crystal; symmetry; case; theory; remark; result
Sb2S2Te; R3m; -; PBEsol+D3(BJ)-ATM; -; "elastic tensor component C13 34.81 GPa; elastic tensor component C33 65.93 GPa; elastic tensor component C44 39.80 GPa; isotropic Poisson ratio (VRH) 0.248"
NbRu3; I4/mmm; (100) face, 7.7 Å thin film; LDA; -; electronic density of states near the Fermi level (within about 0.2 eV) 1.185 states/eV per atom
Mn2FeNi; I-4m2; (100) face, 7.0 Å thin film; r²SCAN; -; "electronic density of states near the Fermi level (within about 0.2 eV) 0.581 states/eV per atom; spin polarization near the Fermi level -41.52 %; largest local magnetic moment (spin contribution) 4.147 μB"
Cd2STe; Pmn2_1; (100) face, 10.9 Å thin film; r²SCAN; -; ionization energy 5.8 eV
PdCu4; C2/m; (010) face, 3.7 Å thin film; mBEEF; doubtful; work function φ 4.8 eV
SrAg8Ga4; P-1; In substituting for Ag (10-fold site), 1 in 16; HSE; -; substitution energy 0.2 eV
15R-silicon carbide; -; W_Si (site 4 of 5), substitution level 1/35; GGA-PBEsol; -; substitution energy 4.6 eV
NiSi2; Fm-3m; Mn substituting for Si, 1 in 16; HSE; -; "electronic density of states near the Fermi level (within about 0.4 eV) 0.173 states/eV per atom; spin polarization near the Fermi level 5.76 %; net spin magnetization integrated over the cell 4.616 μB; largest local magnetic moment (spin contribution) 4.057 μB"
stannite Cu2CdGeSe4; I-42m; B substituting for Ge, 1 in 8; GGA-PBEsol; -; substitution energy 0.8 eV
SrMoF6; Fm-3m; (110) face, 9.2 Å thin film; r²SCAN; -; ionization energy 4.8 eV
SnGe2Si3N8; R-3m; O_N (next to 1 Ge and 3 Si), substitution level 1/16; GAM; doubtful: it includes the strain energy of another functional's geometry; substitution energy -1.8 eV
BeZnTe2; Pmn21; Bi substituting for Te (next to 3 Be and 1 Zn), 1 in 16; r²SCAN; -; "a-axis lattice constant 4.163 angstrom; b 8.338 angstrom; unit-cell parameter c 5.885 angstrom; average of the 4 shortest interatomic distances from the doping site 2.548 angstrom; relative variation of the volume per atom 0.254 %"
VW4CN4; P3m1; As_N (site 4 of 4), substitution level 1/16; SOGGA; doubtful: it includes the strain energy of another functional's geometry; substitution energy 4.0 eV
Sr4SbTe3; Pm-3m; Bi_Sb, substitution level 1/4; BEEF-vdW; -; electronic density of states near the Fermi level (within about 0.4 eV) 0.557 states/eV per atom
TiNb2; I4/mmm; (100) face, 11.4 Å thin film; GGA-PBEsol; -; surface energy σ 2.2 J m⁻²
Mg2CdZnSe4; P3m1; (11-20) face, 4.2 Å thin film; HSE; -; calculated energy band gap 3.7 eV
purple plague (AuAl2); Fm-3m; Cu substituting for Al, 1 in 32; GGA-PBEsol; doubtful; electronic density of states near the Fermi level (within about 0.4 eV) 0.346 states/eV per atom
Ru2Co2PtAl5; P4mm; neutral V_Al (site 2 of 5), 40-site supercell, all Δμ = 0 relative to the elemental phases; r²SCAN+rVV10; -; formation enthalpy 4.4 eV
WSTe; R3m; two-dimensional crystal, 2-layer slab; GW (G0W0@r²SCAN); -; calculated energy band gap 1.2 eV
In3Al2P4As; C2; (100) face, 18.2 Å thin film; r²SCAN; -; CBM depth below vacuum 3.9 eV
2H-tantalum diselenide; -; C_Se, substitution level 1/16; HSE06+D3(BJ); -; substitution energy 2.8 eV
CaIn2Ge2; P-3m1; (11-20) face, 4.4 Å thin film; r²SCAN; -; ionization energy 4.5 eV
AgSnMnTe3; P2_1/m; (100) face, 15.1 Å thin film; HSE; -; work function φ 4.8 eV
Be3ZnCd2Se3Te3; P31m; (10-10) face, 12.2 Å thin film; GGA-PBEsol; -; calculated minimum direct energy gap 1.696 eV